Computed values

Crystal, Space group, Case, Functional, D(E) averaged from about 0.4 eV below to about 0.4 eV above E_F [states/eV per atom]
ordered Hf0.875Zr0.125C, "P4/mmm, #123", "S dopant on a C site (site 1 of 4), 6.25% S", LDA, 0.172
Mo1 Se1 Te1, "P21/m, #11", -, GGA-PBE, 0.350
η-MgZn2, -, "In dopant on a Mg site, 1 in 12", GGA-PBE, 0.252
B2 Nb3, "P4/mbm, #127", -, r²SCAN, 0.302
Pd1 Ru1 Si4, "R-3m, #166", "neutral missing Ru atom, 24-atom cell", r²SCAN, 0.305
rock-salt ScN, Fm-3m, "neutral N vacancy, 54-atom cell", GGA-PBE, 0.111
TaNbSe8, P422, -, LDA (VWN), 0.277
rock salt SnAs, -, "Ge dopant on an As site, 1 in 16", GGA-PBE, 0.391